Within rev-vdW-DF2//r2SCAN+rVV10, OH adsorbed on α-cristobalite SiO2(101) with 4.9 Cl per nm² (coverage 0.61 per nm², reacted: its O on 1 Si, Cl came loose from the slab, and in the surface 1 Si-Cl bond opened) (remark: not checked against measurements; other products may be lower) is found to have a reactive adsorption energy from the gas (negative if exothermic) of -1.51 eV.

Within r2SCAN+rVV10, SiH3(NiPr2) on (2×1) Si0.5Ge0.5(100) with the dimer dangling bonds saturated by chlorine, one Cl per dimer atom (coverage 0.82 per nm², reacted: split into SiC6H16NCl (with Cl from the surface, unbound) and H (on Ge), 1 Si-H bond opened) (remark: not checked against measurements; one random arrangement of the alloy; other products may be lower) is found to have a reactive adsorption energy from the gas (negative if exothermic) of -1.01 eV.